| Formula | System | Method | Remark | Nuclear quadrupole coupling constant C_Q of ⁶⁷Zn [MHz] | EFG asymmetry parameter η |
|---|---|---|---|---|---|
| reduced-density amorphous InGaZnO₄ (ρ = 4.75 g cm⁻³) | Zn atom (with a share of the trapped electrons; neighbours O at 1.96, 2.05 and 2.05 Å; nearest metal In at 2.70 Å; 3.64 Å from the defect) at interstitial H (charge -1; as a hydroxyl; nearest metals Zn at 2.5 Å, In at 2.9 Å, Ga at 3.3 Å, Ga at 3.4 Å and Zn at 3.6 Å) | LAK on r2SCAN geometries | such values missed their lab check; a learned potential made the glass; it may ionize in a larger cell; metals trap two of the electrons, and in HSE06 such forms are almost never as stable as charge +1 | 28.6 | 0.27 |